Computed values

[rev-vdW-DF2] GaYSe3 [P3m1]: ΔH_f = -1.2 eV per atom